{"compound": "Cd4HgSe2Te3", "space_group": "R3m", "method": "Stillinger-Weber (force field)", "volume per atom [A^3/atom]": 31.4}
{"compound": "YScZn4", "space_group": "C2/m", "method": "DFT (PBEsol)", "Debye characteristic temperature from elastic data [K]": 305.5}
{"compound": "HfSn2C3", "space_group": "P3m1", "method": "DFT (PBEsol)", "orientationally averaged effective hole mass (harmonic average) [m_e]": 0.491, "Voigt–Reuss–Hill shear modulus [GPa]": 64.56, "VRH Young's modulus [GPa]": 168.2, "C11 [GPa]": 258.4, "C12 [GPa]": 95.84}
{"compound": "YZn", "space_group": "Cmcm", "system": "with the lattice vectors of YAl", "method": "DFT (PBEsol)", "lowest zone-centre optic mode frequency (negative when imaginary) [cm-1]": 98.00}
{"compound": "Cu2SiS2Se", "space_group": "Imm2", "method": "PET-OMAD-S (machine-learned potential)", "bulk elastic modulus [GPa]": 83}
{"compound": "PdTl2F6", "space_group": "Fm-3m", "system": "-1.5% uniaxial strain along [110]", "method": "DFT (PBEsol)", "calculated min. direct gap [eV]": 1.597}
{"compound": "YSc2AlN4", "space_group": "R-3m", "method": "r2SCAN+D3(BJ)-ATM", "orientationally averaged effective hole mass (harmonic average) [m_e]": 0.419}
{"compound": "TiCo3B", "space_group": "Pm-3m", "method": "BEEF-vdW", "speed of sound (longitudinal, polycrystalline) [km/s]": 6.980, "polycrystalline transverse sound velocity [km/s]": 3.822, "Debye characteristic temperature from elastic data [K]": 572.5}
{"compound": "SnHgS2", "space_group": "P3m1", "method": "MACE-MPA-0 (machine-learned potential)", "remark": "doubtful: it relaxed to a cell whose proportions differ from the given one's by over 8%", "C11 [GPa]": 57.55, "C12 [GPa]": 19.13, "C13 [GPa]": 0.32, "C33 [GPa]": 0.99, "C44 [GPa]": 0.00}
{"compound": "MgB2O4 (magnesium metaborate)", "space_group": "Cccm", "method": "r2SCAN meta-GGA", "remark": "doubtful", "orientationally averaged effective hole mass (harmonic average) [m_e]": 1.126}
{"compound": "ZrPtPdIn", "space_group": "F-43m", "method": "SevenNet-0 (machine-learned potential)", "remark": "without LO-TO splitting", "highest phonon wavenumber at q = 0 (without LO–TO splitting) [cm-1]": 134}
{"compound": "SnC5Si2", "space_group": "I-4", "method": "DFT (PBEsol)", "orientationally averaged effective hole mass (harmonic average) [m_e]": 0.446}
{"compound": "SrRuIrSe6", "space_group": "P312", "method": "SevenNet-l3i5 (machine-learned potential)", "remark": "without LO-TO splitting", "highest phonon wavenumber at q = 0 (without LO–TO splitting) [cm-1]": 214}
{"compound": "SnSi13", "space_group": "R3m", "method": "r2SCAN+rVV10", "volume per atom [A^3/atom]": 21.0}
{"compound": "In4AlSb3P2", "space_group": "Cm", "system": "(001) plane strained biaxially by -0.5%", "method": "r2SCAN meta-GGA", "calculated min. direct gap [eV]": 0.434}
{"compound": "Ba2MoZnN", "space_group": "P4/mmm", "method": "HSE06 hybrid DFT", "remark": "doubtful: it includes the strain energy of another functional's geometry", "ΔHf [eV atom⁻¹]": -0.09}